[optB86b-vdW] Ti4CoIrAl4 [P-1]: total magnetic moment per atom = 0.07 Bohr magnetons per atom
[r²SCAN+SOC] RuFe2LaSr2O9 [P-3m1, no. 164]: total magnetic moment per atom = 0.75 Bohr magnetons per atom
[optB86b-vdW] TaMg2N3 [Cmc21, no. 36]: calculated smallest valence-to-conduction band gap at the same k-point = 3.152 eV
[WC] W3MoAl2C2 [P3m1]: near-Fermi-level density of states (DOS, window half-width ≈ 0.2 eV) = 0.581 states/eV per atom
[LDA] Ni2FeTe4 [C2/m, no. 12], at 10 gigapascals: near-Fermi-level density of states (DOS, window half-width ≈ 0.2 eV) = 0.756 states/eV per atom
[CHGNet 0.3.0 (machine-learned potential)] CsNdS2 [P63/mmc], -3% biaxial strain in the (0001) plane: ΔE vs. the undeformed cell = 7.733 meV per atom, average in-plane stress (σ_xx + σ_yy)/2 (tensile > 0) = -1.389 GPa
[PET-OMAD-S (machine-learned potential)] Al2IrRu3Ti2 [P4/mmm, no. 123] (remark: without LO-TO splitting): maximum zone-center phonon frequency (no LO-TO splitting) = 407 cm^-1
[PBEsol] SnMg3SrN4 [Cm, no. 8], +1.5% (001) biaxial strain: calculated smallest valence-to-conduction band gap at the same k-point = 1.003 eV
[r2SCAN] Ba2N2H [C2/c, no. 15], +2% (001) biaxial strain, out-of-plane dimension fixed (remark: without LO-TO splitting): maximum zone-center phonon frequency (no LO-TO splitting) = 1299 cm^-1
[PBEsol] AgPd2Sc [P4/mmm, no. 123]: enthalpy of formation = -0.71 eV atom⁻¹
[PBEsol] Mo2RhCo [Pmmm], +1.2% uniaxial strain along [001]: lowest Γ-point phonon frequency excluding acoustic modes (imaginary reported as negative) = 129.0 cm^-1
[r²SCAN+D3(BJ)] Ga3AlPN3 [Pm], +0.8% uniaxial strain along [100]: calculated smallest valence-to-conduction band gap at the same k-point = 0.196 eV